[r²SCAN] monoclinic AgPdF4 in C2/m, No. 12: stiffness coefficient c11 = 85.5 GPa, stiffness coefficient c12 = 26.8 GPa, stiffness coefficient c13 = 49.8 GPa, stiffness coefficient c22 = 142 GPa, stiffness coefficient c23 = 75.4 GPa, stiffness coefficient c33 = 132 GPa
[r²SCAN] Ba2B2O5 in P-1: stiffness coefficient c44 = 25.4 GPa, stiffness coefficient c55 = 31.0 GPa, stiffness coefficient c66 = 28.0 GPa, stiffness coefficient c14 = 1.5 GPa, stiffness coefficient c15 = 2.2 GPa, stiffness coefficient c16 = 10.3 GPa